formula & symmetry & system & theory & result \\
\hline
Ta2NbMoC4 & Cm & +0.8% biaxial strain in the (001) plane & PBE & longest distance from C to its first shell of neighbours 2.306 Å; strain normal to the (001) plane -0.443 % \\
SnSi3C2Ge2 & Cm & +2% uniaxial strain along [001] & PBEsol & longest distance from C to its first shell of neighbours 2.228 Å; mean transverse strain -0.556 % \\
C2 N3 Nb2 Ti3 & Imm2 & -0.75% biaxial strain in the (001) plane & r2SCAN & longest distance from C to its first shell of neighbours 2.181 Å; strain normal to the (001) plane 0.542 % \\
Al8 C3 Si3 & Cm & +2% biaxial strain in the (001) plane & PBE & longest distance from C to its first shell of neighbours 2.178 Å; strain normal to the (001) plane -1.179 % \\
C2 N2 Nb1 W3 & Pmm2 & +1% biaxial strain in the (001) plane & r2SCAN & longest distance from C to its first shell of neighbours 2.262 Å; strain normal to the (001) plane -0.518 % \\
C1 Ge2 Si2 Sn1 & Imm2 & - & LDA & longest distance from C to its first shell of neighbours 1.875 Å \\
C1 Hf1 N1 Zr1 & Cm & +0.8% uniaxial strain along [100] & LDA & longest distance from C to its first shell of neighbours 2.288 Å; mean transverse strain -0.185 % \\
Ti8CN7 & Cmmm & +3% biaxial strain in the (001) plane & r2SCAN & longest distance from C to its first shell of neighbours 2.156 Å; strain normal to the (001) plane -1.243 % \\
C1 N2 Nb2 Ta1 & C2/m & at 4 GPa & PBE & longest distance from C to its first shell of neighbours 2.196 Å; change in volume -1.242 % \\
C5 Ge1 Si4 Sn2 & Pm & +0.5% uniaxial strain along [100] & PBE & longest distance from C to its first shell of neighbours 2.229 Å; mean transverse strain -0.087 % \\
C3 Ta2 W1 & C2/m & -1% biaxial strain in the (001) plane & PBEsol & longest distance from C to its first shell of neighbours 2.212 Å; strain normal to the (001) plane 0.795 % \\
C14 Ge1 Si1 & Imm2 & +3% biaxial strain in the (001) plane & PBE & longest distance from C to its first shell of neighbours 1.826 Å; strain normal to the (001) plane -1.041 % \\